* interstitial O near the interface of amorphous HfO2 on amorphous SiO2, 6.0 Å into the amorphous HfO2 from interface 1, bonded to 2 O at charge +2, bonded to 3 Hf at charge -2: HSE (remark: one site in one model; includes a wider rearrangement of the stack; the defect moves or rebonds away from this site; not converged with the cell's size; its depth differs with its charge; this method missed its lab check; includes rebonding) mass-weighted displacement ΔQ between charge states 0 and -2 24.4 amu^½ Å
* cubic yttrium oxide, O–Zr complex (Oᵢ–Zr_Y), most favourable atomic arrangement for each defect charge: r²SCAN (remark: the supercell may bias an open shell's anisotropy; unreliable, as a carrier is only weakly bound; not checked against measurements) lower bound over defect orientations of the formation energy change per unit tensile biaxial strain in the (001) plane, charge -2, Fermi level at VBM -48 meV/%, maximum dE_f/dε over defect orientations for biaxial tensile strain in the (001) plane, q = -2, E_F at the VBM -37 meV/%, minimum ∂E_form/∂ε over orientations, uniaxial tension along [110] with lateral relaxation, charge state -2, Fermi level at E_v -44 meV/%, maximum strain derivative of the defect formation energy over orientations, uniaxial tension along [110], charge state -2, Fermi level at the VBM 14 meV/%
* TS2 for the aqueous H₂SO₅ oxidation of the Si-Ge bond in the Si(GeH₃)(OH)₂-GeH₃ cluster model of SiGe, 3 further explicit waters, etchant at 1 mol/L, its parts already together, multistep oxidation; at this point: Ge-O forms, Si-Ge breaks, O-O breaks and 2 H transfers: B3LYP-D4/C-PCM Si(central)–Ge(leaving) bond length 2.467 Å, abs(ν_imag) 401 cm^-1
* uncovered (110) face of tungsten, band of the W-C stretch of CH bonded to two C and W (mixed with the skeletal bend at CH bonded to two C and two W; skeletal bend at CH bonded to two C and W; the lower in wavenumber of 2 such; one mode per cell) at the reacting site after the step aniline → NHPh* + H* (aniline dissociates at a bond to H), slab model with a cell area of 1.1 nm²: GGA-PBEsol (remark: the product may have lower forms) average length of the bonds undergoing the stretching vibration 2.201 Å
* second transition state in the aqueous cleavage of the Si-Si bond of SiH2-Si on an edge of a ten-atom cage cut from silicon and capped with H, as on a (100) face (a cluster model of silicon) by water (helped by H3PO4), 3 further explicit waters, etchant at 1 mol/L, direct path with no adduct; at this point: 2 H transfers: ωB97M-V/SMD//B3LYP-D4 intrinsic atomic orbital (IAO) charge on the Si center 0.86 e, IAO-derived partial atomic charge on the Si being displaced -0.23 e
* gaseous HfCl4(PH3), name: tetrachloro(phosphine)hafnium: binary-encounter-Bethe (BEB) theory on G0W0 levels//ωB97X-D3(BJ) (remark: not checked against measurements) electron-impact total ionization cross section (TICS) at 100 eV 21.5 Å², electron-impact total ionization cross section (TICS) at 200 eV 16.4 Å², electron-impact total ionization cross section (TICS) at 500 eV 9.33 Å², electron-impact total ionization cross section (TICS) at 1000 eV 5.58 Å²
* reaction Ti(N(CH3)2)3(Cp)* + H* → Ti(N(CH3)2)3* + CpH* on Si-terminated TiSi(210) (axes b < c < a): rev-vdW-DF2 (remark: this method puts whole depositions too far uphill) reaction energy relative to isolated adsorbed species, without coadsorbate interactions -0.97 eV
* the reaction 3/4 Pt(s) + H2O2(g) → 1/4 Pt3O4(s) + H2O(g): RPBE//rev-vdW-DF2 (remark: not checked against measurements) ZPE-uncorrected reaction energy (electronic energies only) -1.64 eV, free energy of reaction, ΔG_r, at 200 °C and a partial pressure of 1 bar for each gas -1.53 eV, free energy of reaction, ΔG_r, at 300 °C and a partial pressure of 1 bar for each gas -1.51 eV, free energy of reaction, ΔG_r, at 400 °C and a partial pressure of 1 bar for each gas -1.48 eV
* the gas-phase silylation Co(acac)2 + SiH2Cl2 → Co(SiHCl2)(acac) + Hacac, Hacac: acetylacetone (enol), acac: acetylacetonate: PBE0-D3(BJ)//ωB97X-D3(BJ) (remark: not checked against measurements) H(products) − H(reactants) at 298 K 148.4 kJ/mol
* NH₂/NH-terminated β-Si₃N₄(0001) with 6.0 NH₂ nm⁻² and 6.0 NH nm⁻², Si atom (in a molecule with no bond to the surface; bonded to 3 O and C) of intact adsorbed (3-aminopropyl)triethoxysilane, surface coverage 0.67 nm⁻²: PBEsol ΔSCF on r2SCAN+rVV10 geometries (remark: its lab check passed, but had no case like this) BE(Si 2p3/2) relative to E_vac of the surface prior to adsorption (single-line experimental calibration) 106.13 eV, XPS chemical shift of Si 2p3/2 from the substrate component 1.58 eV
* transition state for the gas-phase ligand-exchange reaction RhF₆ + SiCl₄ → RhClF₅ + SiCl₃F, quartet path, step 1 of 2: ωB97X-D3(BJ) Si–F separation for the bond created by the reaction 1.81 Å, Si-F MBO (bond formed on reaction) 0.64
* Al₈SbAs₇ (F-43m, cubic), F substituting for Sb (F_Sb), ordered alloy, chemical potentials referenced to the elemental phases: r2SCAN with HSE06 band edges (remark: not checked against measurements) formation energy (E_F = E_g/2) -2.22 eV, stable charge state q at midgap E_F 0.00 e
* gas-phase abstraction Rh(C2H4)2(acac) + Br → Rh(CH3C(O)CHC(CH2)O)(C2H4)2 + HBr, acac: acetylacetonate: ωB97X-D3(BJ) entropy change of the reaction at 298 K and 1 bar 25.9 J/(mol K), zero-point energy difference (products minus reactants) -18.7 kJ/mol
* uncovered (110) face of molybdenum, surface Mo atom (bonded to H and 10 Mo; level with the adsorbate-free surface's top heavy atom) beside reacted Hf(MeCp)2Me(OMe) (rearranged), surface coverage 0.65 nm⁻²: PBEsol ΔSCF on r2SCAN+rVV10 geometries (remark: its lab check passed, but had no case like this; other products may be lower) Mo 3d5/2 binding energy (referenced to the Fermi level, calibrated to one measured line) 227.70 eV, XPS chemical shift of Mo 3d5/2 from the substrate component -0.19 eV
* InGaZnO₄ (amorphous), In atom (neighbours O at 2.11, 2.15, 2.18, 2.26, 2.27 and 2.51 Å; nearest metal In at 3.16 Å; 5.72 Å from the defect) at an O vacancy holding one H (charge 0; as H on metal; the missing O was bonded to 1 Ga and 2 Zn; nearest metals Zn at 1.8 Å, Ga at 1.9 Å, Zn at 2.0 Å, Zn at 2.7 Å and Zn at 3.3 Å): r²SCAN (remark: not checked against measurements; a learned potential made the glass; it may ionize in a larger cell; this method's Ga and In couplings were 30 to 70% too small in two measured radicals; the isotropic part lacks core polarization; this form is never the stable one in HSE06) A_iso(¹¹⁵In) 34.4 MHz, ¹¹⁵In hyperfine interaction along the principal axis of weakest coupling 34.2 MHz, principal ¹¹⁵In hyperfine coupling constant of intermediate magnitude 34.3 MHz, ¹¹⁵In hyperfine coupling tensor principal component (largest in magnitude) 34.7 MHz
* Ce(H₂PO₂)(H₂O)₇²⁺ (aq), dodecahedral, doublet, ligand bound by 1 O; ligand, in any protonation state: hypophosphite: B3LYP-D4/C-PCM with no outer waters highest harmonic vibrational frequency 3840 cm^-1
* BP (F-43m) with Be on 1.56% of the B sites (6.7×10²⁰ cm⁻³), periodic array of neutral dopants, at the undoped r2SCAN lattice, no spin-orbit coupling: HSE06 on r2SCAN geometries (remark: not checked against measurements) impurity potential seen by holes 0.33 eV from E_V at a crystal momentum transfer of 0.60 Å⁻¹ (rms matrix element × V_cell) 30 eV Å³
* gaseous ScH, name: scandium monohydride: binary-encounter-Bethe (BEB) theory on G0W0 levels//ωB97X-D3(BJ) (remark: not checked against measurements; a ground state's spin is unsure; spin-contaminated) maximum total ionisation cross section by electron impact 6.16 Å², electron energy at the ionization cross section maximum 50 eV
* SiH₃N(CH₃)₂* → N(CH₃)₂* + SiH₃* on tetragonal WSi₂(112) (Si-terminated) with 14.5 F/nm² preadsorbed, periodic surface cell of 1.24 square nanometres: rev-vdW-DF2 (remark: this method missed its lab check on clean surfaces' barriers; the surface itself rearranges; the layer rearranges into a higher form than its reference, and a lower one may exist; the layer has a lower arrangement that the search missed; the barrier may be too high, as the path starts above the reactants' lowest state; may include a further rebuilding of the surface) forward activation barrier from the adsorbed reactant 2.84 eV
* CaF2 (Fm-3m), interstitial Ti, in the lowest form on its migration path: GGA-PBEsol (remark: the supercell may bias an open shell's anisotropy; not checked against measurements) triply degenerate eigenvalue of the elastic dipole tensor (q = +2, E_F = E_v, > 0 for dilatation of the crystal) 9.0 eV
* α-cristobalite SiO2(101) with 4.9 single silanols per nm², band of the antisymmetric C-H stretch of CH3 bonded to N (the lower in wavenumber of 2 such; one mode per cell) at the reacting site after the step O-HfCl3* + MeNH2 → O-HfCl2(NHMe)* + HCl (earlier: HfCl4 binds at O-H and loses Cl as HCl), 1.6 nm² cell: GGA-PBEsol (remark: another conformer than in r2SCAN+rVV10; the product may have lower forms) average length of the bonds undergoing the stretching vibration 1.105 Å
* RhCl₃ + CH₃SH → Rh(CH₃S)Cl₂ + HCl TS (protolysis, gas phase), on the triplet surface: ωB97X-D3(BJ) breaking rhodium–chlorine bond distance 2.54 Å, Mayer bond index of the breaking Rh···Cl bond 0.52, breaking hydrogen–sulfur bond distance 1.85 Å, Mayer bond index of the breaking H···S bond 0.29, length of the developing rhodium–sulfur bond 2.24 Å, Mayer's bond order for the nascent rhodium-sulfur bond 1.00
* heavily doped ZnSe (F-43m) with 3.12% substitution of Se by Br ([Br] = 6.9×10²⁰ cm⁻³), periodic charge-neutral doping, pristine r2SCAN lattice constants, SOC not included: TASK on r2SCAN geometries (remark: not checked against measurements) number of free electrons per dopant atom 1
* amorphous In-Zn oxide (In:Zn = 1:2), Zn atom (bonded to 4 O; 2.55 Å from the defect) at an O vacancy holding two H (charge 0; as two H on metals; the missing O was bonded to 2 In and 2 Zn; nearest metals Zn at 1.9 Å, In at 2.4 Å, Zn at 2.6 Å, In at 2.8 Å and Zn at 3.0 Å): LAK on r2SCAN geometries (remark: such values missed their lab check; a learned potential made the glass; the sign means little, as η is near 1) ⁶⁷Zn quadrupole coupling constant (C_Q) -18.1 MHz
* rutile TiO2 with 4 Sb for Ti and 1 Ti vacancy in 12 formula units, lowest arrangement found, stress-free, space group Pmm2, the ideal rutile cell's axes a ≤ b: PBEsol on r2SCAN+rVV10 geometries (remark: this method missed its lab check; the rutile cell can't hold a distortion that may lower it) ion-clamped dielectric constant in the a direction 5.68, high-frequency dielectric constant along b 5.68, high-frequency dielectric constant along c 6.42
* N vacancy near the interface of a SiO₂ layer on the polar faces of Al₀.₂₅Ga₀.₇₅N, 5.8 Å into the Al₀.₂₅Ga₀.₇₅N from interface 2 (N-face (000-1) Al₀.₂₅Ga₀.₇₅N against SiO₂), site bonded to 2 Al + 2 Ga: HSE (remark: one site in one model; this method missed its lab check) isotropic 69Ga hyperfine parameter at the most spin-polarized atom in charge state +2 179.4 MHz
* HZO (Pc, monoclinic), O–W complex (Oᵢ–W_Hf), orthorhombic (polar), (001) planes occupied alternately by Hf and Zr, defect charge +2, O site with CN = 3, C1 local symmetry: r²SCAN O–O bond length at the defect 1.435 Å, total magnetic moment (spin contribution) 0 Bohr magnetons
* titanium disilicide (Fddd, orthorhombic), freestanding 2.98-nm-thick (001)-oriented thin film, a < b < c setting, 14 atomic layers thick, ordered F adlayer on the top surface at 5.1 atoms/nm², T = 300 K, transport along [100]: r²SCAN (remark: not checked against measurements) Sharvin conductance per width G_Sh/W at a Fermi-level offset of -0.2 eV 23.5 G₀/nm, Sharvin conductance per width G_Sh/W at a Fermi-level offset of -0.1 eV 22.3 G₀/nm, Sharvin conductance per width G_Sh/W at a Fermi-level offset of +0.1 eV 19.1 G₀/nm, Sharvin conductance per width G_Sh/W at a Fermi-level offset of +0.2 eV 19.0 G₀/nm
* molybdenum phosphide (P-6m2, hexagonal), Cl diffusing interstitially, via kick-out of P by Cl, along the fastest diffusion direction, [001]: r2SCAN+rVV10 + harmonic transition-state theory on rescaled r2SCAN geometries and vibrations (remark: not checked against measurements; the small cell strains the saddle, raising its energy; one saddle of the network is mostly a move of host atoms, with an assumed prefactor; most of the impurity would be trapped at vacancies, so a measured diffusivity would be lower; reaching this path from the most stable site may cost more) base-10 logarithm of the diffusivity D (m²/s) at 100 °C -42.4, base-10 logarithm of the diffusivity D (m²/s) at 400 °C -25.9, base-10 logarithm of the diffusivity D (m²/s) at 800 °C -18.3, Arrhenius activation energy E_a of diffusion at 400 °C 2.74 eV, log10 of the diffusion pre-exponential factor D_0 (m²/s) at 400 °C -5.4
* unsupported (110) slab of rutile GeO₂ (space group P42/mnm) containing 4 cation layers, (2×1) surface cell of 36 Å², 2 HF adsorbed per side: r2SCAN+rVV10 (remark: not checked against measurements) longitudinal surface stress along the 5.75 Å edge of the surface cell (negative if compressive) -0.36 N/m, surface stress perpendicular to the 5.75 Å cell edge (tensile positive) 1.97 N/m, unsigned shear surface stress along the cell's 5.75 Å side 0.00 N/m
* OH-terminated amorphous HfO₂ (6.7 OH nm⁻²), band of the O-H stretch of hydrogen-bonded OH bonded to two Hf (the higher in wavenumber of 2 such; one mode per cell) at the reacting site after the step O-H* + O-HfCl3* → (O)2HfCl2* + HCl (earlier: HfCl4 binds at O-H and loses Cl as HCl), slab model with a cell area of 1.2 nm²: rev-vdW-DF2 (remark: such values missed their lab check in r2SCAN+rVV10; one small patch, and a learned potential made the glass; the product may have lower forms) vibrational frequency in the harmonic approximation 3501 cm^-1
* the gas-phase protolysis Al(CH3CH(CH3)O)(CH3)F + HF → Al(CH3CH(CH3)O)F2 + CH4: ωB97M-V//ωB97X-D3(BJ) Eckart transmission coefficient for the highest-energy transition state at 100 °C 1, Eckart transmission coefficient for the highest-energy transition state at 200 °C 1, Eckart transmission coefficient for the highest-energy transition state at 300 °C 1, Eckart transmission coefficient for the highest-energy transition state at 400 °C 1